Crystal  Symmetry  Case  Method  Remark  Result
perovskite SrTiO3 with 4 Sr replaced by Ca in a supercell of 8 formula units  -  one quasi-random cell, (110) film clamped to the lattice of SrRuO3, space group P1, pseudocubic axes a ≤ b  r²SCAN+rVV10  not checked against measurements; functionals give different space groups; for one orientation of the dopants  lattice constant a 3.842 Å; lattice constant b 3.913 Å; lattice constant c 3.910 Å; volume per formula unit 58.78 Å³
amorphous SiO2 with 4.1 OH per nm²  -  reaction O-H* + Ru(acac)3 → O-Ru(acac)2* + Hacac (Ru(acac)3 = tris(acetylacetonato)ruthenium) at a full inhibitor layer of (dimethylamino)trimethylsilane (bound by SiMe3(NMe2) + H* → SiC3H9* + C2H7N; 2.8 per nm²), less one molecule per cell,, 1.45 nm² cell, gas at 10 Pa  transition-state theory on optB88-vdW//r²SCAN+rVV10  not checked against measurements; crowded by its periodic images; from a constrained structure, not a true saddle; one patch of a glass that a learned potential made; the slab has a lower form; the top may be a constrained point on the way into the layer; with estimated vibrations  log10 of the net rate per site in s⁻¹, ignoring competing reactions (150 °C) -13.6; log10 of the net rate per site in s⁻¹, ignoring competing reactions (250 °C) -12.0; log10 of the net rate per site in s⁻¹, ignoring competing reactions (350 °C) -10.8
zinc-blende AlP  F-43m  S on P's site, charge +1, no free-carrier scattering, 1e20 defects/cm³  r²SCAN + T-matrix and Boltzmann transport  this method missed its lab check on dopants that give free carriers; the defect's scattering is probably a little low  mean phonon-defect scattering rate (1 THz) 0.0028 ns⁻¹; mean phonon-defect scattering rate (1.5 THz) 0.016 ns⁻¹; mean phonon-defect scattering rate (2 THz) 0.062 ns⁻¹; mean phonon-defect scattering rate (3 THz) 0.70 ns⁻¹; mean phonon-defect scattering rate (4 THz) 3.8 ns⁻¹; mean phonon-defect scattering rate (6 THz) 3.7 ns⁻¹
near-surface diffusion of C deeper into Al/Sc-terminated Al3Sc(111)  -  1.1 C atoms/nm², from its most stable site up to 2.15 Å deep to that 2.15 to 4.3 Å deep  rev-vdW-DF2  not checked against measurements  overall barrier (without zero-point energy) 1.98 eV; zero-point correction to the barrier -0.03 eV; rate prefactor (300 °C) 9.1e+12 s⁻¹
fluorosilicate glass (SiOF) with 7 atomic percent fluorine (model composition Si36F8O68)  -  reaction Si-F + H2O → Si-OH + HF of one molecule with one Si-F bond, mean over 3 typical bonds  PBE0-D3(BJ) on r²SCAN+rVV10 geometries  the same calculation in r2SCAN+rVV10 missed its lab check on reaction energies; the glass is a bond-switching model  reaction energy (from the free gas and the empty glass, with the by-product removed to the gas, negative if favourable) 0.28 eV
low-density a-InGaZnO4 model with ρ = 4.75 g·cm⁻³  -  O atom (bonded to 2 Ga and 1 Zn at 1.83 to 2.07 Å), defect-free, quenched sample 5  r²SCAN with semicore states  such values missed their lab check; a learned potential made the glass; the sign means little, as η is near 1  quadrupole coupling C_Q of ¹⁷O -5.23 MHz
neutral Ne atom interacting with a neutral Ag atom in vacuum  -  lowest electronic state found, relative to the separate atoms  scalar-relativistic PBE0  not checked against measurements  interaction energy (1.1 Å apart) 50.85 eV; interaction energy (1.2 Å apart) 32.45 eV; interaction energy (1.3 Å apart) 20.69 eV; interaction energy (1.4 Å apart) 13.26 eV; interaction energy (1.5 Å apart) 8.565 eV; interaction energy (1.6 Å apart) 5.596 eV
a Si dangling bond (backed by three O) near the interface of SiO2 on Si0.75Ge0.25(001) strained to Si  -  3.6 Å into the amorphous SiO2 from interface 2, total charge 0, reaction: Si-H + H′2 → Si-H′ + HH′  RPBE + transition-state theory with a kT/h prefactor  one path at one site in one model; the same calculation in HSE06 missed its lab check  log10 of the zero-point-corrected forward rate per second (at 125 °C) -14.6; log10 of the zero-point-corrected forward rate per second (at 400 °C) -3.1; log10 of the zero-point-corrected reverse rate per second (at 125 °C) -21.8; log10 of the zero-point-corrected reverse rate per second (at 400 °C) -7.4
gaseous Mo(OH)4  -  name: tetrahydroxomolybdenum  CCSD(T)//ωB97X-D3(BJ)  not checked against measurements; a ground state's spin is unsure  adiabatic electron affinity 0.91 eV; anion vertical detachment energy 2.18 eV
CCHCHCHC adsorbate on the NiAl(110) slab with mixed Al–Ni termination and a pre-existing O adlayer of 8.5 atoms/nm²  -  0.94 nm² cell  RPBE//rev-vdW-DF2  the same calculation in rev-vdW-DF2 missed its lab check on clean surfaces; the layer rearranges into a higher form than its reference, and a lower one may exist  formation energy (against CH4(g) and H2(g)) 8.42 eV; change in adsorption energy from the clean surface (positive if weaker) 0.64 eV
the reaction MoBr4(g) + 2 CH3OH(g) → Mo(s) + 2 HCHO(g) + 4 HBr(g)  -  -  optB88-vdW//rev-vdW-DF2  this method missed its lab check, putting depositions too far uphill  electronic reaction energy 3.39 eV; reaction free energy with each gas at 1 bar (200 °C) 1.03 eV; reaction free energy with each gas at 1 bar (300 °C) 0.66 eV; reaction free energy with each gas at 1 bar (400 °C) 0.29 eV
unsupported 8-cation-layer HfO2 (100) slab cleaved from the tetragonal P42/nmc phase  -  indexed on a 3.6 × 3.6 × 5.2 Å cell, 1×2 cell, bare  r²SCAN+rVV10  not checked against measurements  energy of the crystal that it was cut from relative to the bulk monoclinic (P21/c) phase 127.8 meV per cation
amorphous In-Ga-O with In:Ga = 3:1  -  O atom (bonded to 3 In and 1 Ga at 2.09 to 2.13 Å), defect-free, quenched sample 1  HSE06 on r²SCAN geometries  such values missed their lab check; a learned potential made the glass  quadrupole coupling C_Q of ¹⁷O 1.83 MHz
gas-phase dissociative ionization e⁻ + SiMe3(OPh) → SiMe3⁺ + OPh + 2 e⁻  -  -  ωB97M-V//ωB97X-D3(BJ)  not checked against measurements  thermochemical threshold energy at 0 K 10.45 eV
HfO2:Al,P (6.25 and 6.25 cat%, respectively) in the monoclinic P21/c phase  -  stress-free, one quasi-random Hf28Al2P2O64 cell  r²SCAN+rVV10  -  monoclinic angle 100.4 degrees; volume per cation site 34.16 Å³
H2 on clean Pt(111)  -  coverage 0.94 per nm², intact  vdW-DF2  the same calculation in r2SCAN+rVV10 missed its lab check; at best metastable, as a reacted form is lower in r2SCAN+rVV10  adsorption energy (negative if bound) -0.06 eV
Si  Fd-3m  substitutional Rh on the Si site at the 90° Shockley partial dislocation, Burgers vector 1/6⟨112⟩, line along ⟨110⟩, glide plane (111), core structure: glide set, with the double-period reconstruction, one defect per 15.4 Å of line  dielectric-dependent r²SCAN hybrid on r²SCAN geometries  the same calculation in r2SCAN missed its lab check  binding energy to the dislocation (positive if they attract, Fermi level at mid-gap, charge -1 at the core and +1 in the bulk) 0.94 eV
amorphous Ga2O3  -  Ga atom (bonded to 4 O at 1.83 to 1.87 Å) (the highest in coupling of 3 such), defect-free, quenched sample 1  HSE06 on r²SCAN geometries  such values missed their lab check; a learned potential made the glass  quadrupole coupling C_Q of ⁷¹Ga -13.4 MHz
In-Ga-Zn oxide (amorphous, 1:4:1 metal atomic ratio)  -  Zn atom (neighbours O at 1.86, 1.93 and 2.20 Å; nearest metal Ga at 2.62 Å; 1.65 Å from the defect) with the most spin in its sphere at an O vacancy (charge +1; the missing O was bonded to 1 Ga and 2 Zn; nearest metals Zn at 1.6 Å, Ga at 2.0 Å, Zn at 2.2 Å, Ga at 3.2 Å and In at 3.6 Å)  r2SCAN meta-GGA  a learned potential made the glass; this form is never the stable one in HSE06  net s spin on the atom (in its PAW sphere) 0.075 electrons; net p spin on the atom (in its PAW sphere) 0.072 electrons; net d spin on the atom (in its PAW sphere) 0.006 electrons
cyclo[CH(O)CH2CH2CHCHCH2CH2CH]* + * → cyclo[C(O)CH2CH2CHCHCH2CH2CH]* + H* over Cu(111)  -  -  optB88-vdW//rev-vdW-DF2  the same calculation in rev-vdW-DF2 missed its lab check  activation barrier from the adsorbed reactant 0.79 eV
gas-phase dissociation RhCp(CNMe) → Rh(CNMe) + Cp  -  CNMe: methyl isocyanide  r²SCAN-D4//ωB97X-D3(BJ)  not checked against measurements; a ground state's spin is unsure  bond dissociation energy at 0 K 3.06 eV
antifluorite Rh2As  -  -  HSE06 hybrid DFT  not checked against measurements  Fermi surface area summed over both spins 29.5 Å⁻²; mean Fermi velocity 9.97 ×10⁵ m/s; density of states at the Fermi level 0.285 states/(eV atom)
Pt(CH2) adsorbate on PtSi(011) with Si termination, indexed with axes b < a < c  -  -  RPBE//rev-vdW-DF2  the same calculation in rev-vdW-DF2 missed its lab check  formation energy (against Pt(s), CH4(g) and H2(g)) 1.36 eV
first transition state in the aqueous cleavage of the Si-O bond of Si(OSiH3)2F-OSiH3 (a cluster model of SiO2) by OH⁻ with N(CH3)4⁺  -  3 further explicit waters, etchant at 1 mol/L, its parts already together, associative path; at this point: Si-O forms  B3LYP-D4/C-PCM  -  Si-O distance (bond to the leaving group) 1.601 Å; magnitude of the imaginary frequency 82 cm-1; Si-O distance (forming bond) 3.518 Å; angle between the forming bond and the bond to the leaving group 72 degrees
tungstenite (WS2)  P63/mmc  As(i) defect, in the growth that favours it most, with chemical potentials relative to the elements of 0 eV for As  r²SCAN+rVV10 with HSE06 band edges  a lower state may be missing; not checked against measurements  formation energy with Fermi level at valence band top (charge -3) 9.70 eV; formation energy with Fermi level in mid gap 4.78 eV
Cl absorbed interstitially just under the Al-terminated Al3Ta(110) surface  -  1.4 Cl atoms/nm², most stable site 2.15 to 5 Å deep  rev-vdW-DF2  this method missed its lab check on pure metals; metastable, as a structure with a displaced host atom lies over 1 eV lower  absorption energy (Cl taken from gaseous HCl minus ½ H2, negative if exothermic) 5.12 eV; energy relative to Cl on the surface 6.71 eV
amorphous In2O3  -  O atom (bonded to 4 In; to 3 In without the defect; 3.46 Å from the defect) at an O vacancy (charge +2; the missing O was bonded to 4 In; nearest metals In at 2.1 Å, In at 2.2 Å, In at 2.3 Å, In at 2.7 Å and In at 3.5 Å)  r2SCAN meta-GGA  such values missed their lab check; a learned potential made the glass; the structure isn't a minimum in HSE06; includes a lasting rearrangement of the glass; the sign means little, as η is near 1  quadrupole coupling C_Q of ¹⁷O -2.21 MHz; field-gradient asymmetry η 0.97
amorphous In-Ga-Zn oxide (In:Ga:Zn = 1:1:2)  -  Zn atom (bonded to 4 O at 1.88 to 2.17 Å), defect-free, quenched sample 3  r²SCAN with semicore states  such values missed their lab check; a learned potential made the glass  quadrupole coupling C_Q of ⁶⁷Zn 31.4 MHz
BN  F-43m  interstitial B, charge +2, spin 1/2, about C3v symmetry, nucleus: B with 3 N at 1.48 Å and 3 B at 1.72 Å, part of the defect and with the most spin  DD-PBE0 on HSE06 geometries  this charge is never the stable one  isotropic ¹¹B hyperfine coupling a 58.3 MHz; axial ¹¹B hyperfine coupling b (A∥ = a + 2b) 52.4 MHz; quadrupole coupling eQVzz/h of ¹¹B -1.89 MHz; net spin on the atom (in its Voronoi cell) 0.515 electrons
W (110), bare  -  reaction HfCp2Me2 → Hf(C5H5)2Me* + Me* (HfCp2Me2 = bis(cyclopentadienyl)dimethylhafnium), 1.13 nm² cell, gas at 10 Pa  transition-state theory on rev-vdW-DF2//r²SCAN+rVV10  this method missed its lab check on sticking probabilities; the adsorbed molecule has a nearly broken bond; the product can fall back, so it assumes a further step that takes 1 s  log10 of the net rate per site in s⁻¹, ignoring competing reactions (150 °C) -11.5; log10 of the net rate per site in s⁻¹, ignoring competing reactions (250 °C) -9.1; log10 of the net rate per site in s⁻¹, ignoring competing reactions (350 °C) -7.5; log10 of the net rate per site in s⁻¹, ignoring competing reactions (450 °C) -6.3
In-Ga-Zn oxide (amorphous, 1:3:2 metal atomic ratio)  -  12 O atoms (those within 4 Å of the defect) at an O vacancy (charge +2; the missing O was bonded to 2 In and 1 Ga; nearest metals Ga at 2.0 Å, Ga at 2.4 Å, In at 2.4 Å, In at 3.0 Å and Ga at 3.0 Å)  r2SCAN meta-GGA  not checked against measurements; a learned potential made the glass; includes a lasting rearrangement of the glass; without the cell's charged background, about 0.2 eV higher per unit of positive charge  mean initial-state O 1s binding-energy shift (relative to the same atoms without the defect) 0.23 eV
In-Ga-Zn oxide (amorphous, 5:1:3 metal atomic ratio)  -  O atom (bonded to 1 In and 3 Zn; 2.77 Å from the defect) at an O vacancy holding one H (charge -1; as H on metal; the missing O was bonded to 3 In and 1 Zn; nearest metals In at 1.9 Å, Zn at 2.3 Å, In at 2.3 Å, In at 2.5 Å and In at 3.7 Å)  r2SCAN meta-GGA  not checked against measurements; a learned potential made the glass; it may ionize in a larger cell; metals trap two of the electrons, and in HSE06 such forms are almost never as stable as charge +1; without the cell's charged background, about 0.2 eV higher per unit of positive charge; with the core hole its sign may differ  initial-state O 1s binding-energy shift (relative to its element's mean in the defect-free film) -0.31 eV; initial-state O 1s binding-energy shift (relative to the same atom without the defect) -0.06 eV